Simulation summary

Within DFT (r2SCAN), orthorhombic PtInGa (space group #62) is found to have an ε″ (interband, 3 eV) of 11 and an ε″ (interband, 5 eV) of 4.2.
tetragonal Ho5Tl3 (space group #140) was studied in DFT (r2SCAN), where its hyperbolic window width equals 0.00 eV and its average imaginary part of the interband relative permittivity (800–2500 nm) equals 38.